## Ti substituting for Cu at the coincidence interface of Al-terminated θ-CuAl₂(001) with TiN(001), one solute atom per 0.72 nm², matched at 1:4 surface cells, rotated by 0°, TiN strained by 0.3% and 0.3%
r2SCAN meta-GGA results
remark: not checked against measurements; an idealized interface, with no sites tried inside the TiN; may depend strongly on the coverage
substitutional-solute segregation energy to the CuAl₂ fracture surface from bulk CuAl₂ (negative for favorable segregation): -0.37 eV

## substitutional Co at the Cu site of the coincident-site heterointerface between Al-terminated θ-phase CuAl₂(001) and a two-layer graphene stack, one solute atom per 1.08 nm², matched at 3:20 surface cells, rotated by 15°, graphene strained by 3.5% and -0.4%
r²SCAN+rVV10 results
remark: not checked against measurements; an idealized interface, with no sites tried inside the graphene
substitutional-solute segregation energy to the CuAl₂ fracture surface from bulk CuAl₂ (negative for favorable segregation): -0.12 eV